First-principles data

Ir growth on Ir(111) by thermal ALD with alternating pulses of Ir(C₂H₄)₂(acac) and Zn(C₂H₅)₂, doses: 10 Pa for 2 s then 100 Pa for 10 s, with 5 s purges, acac: acetylacetonate; a mean-field microkinetic model on optB88-vdW//rev-vdW-DF2 (worse than guessing on published processes) (remark: this model missed its lab check; the model has no sink for the precursor's carbon, so any that stays limits growth; no growth of Ir, with solid C favoured; that may be false, as this functional puts deposition too far uphill; not yet steady); net growth per cycle (GPC) of Ir at 100 °C 0.00 atoms/nm²